Computed values

* InGaZnO4 quenched into the amorphous state at 3 K ps⁻¹, O atom (neighbours Ga at 1.78 Å (which has 4 O), Zn at 2.02 Å (4 O), In at 2.18 Å (5 O); 2.22 Å from the defect) at an O vacancy (charge +2; the missing O was bonded to 2 In and 1 Ga; nearest metals In at 2.5 Å, In at 2.6 Å, Ga at 2.6 Å, Ga at 3.2 Å and Zn at 3.2 Å), 1 eV broadening, energy scale calibrated to ZnO's measured peak: r2SCAN with a full core hole (remark: not checked against measurements; a learned potential made the glass) O K-edge XANES peak height (absolute cross section, peak 1 of 4) 0.86 Mb, X-ray absorption cross-section σ at the 2nd of 4 O K-edge peaks 0.77 Mb, O K-edge absorption cross section at the 3rd of 4 peaks 0.79 Mb, σ_abs at the 4th of 4 O K-edge maxima 0.43 Mb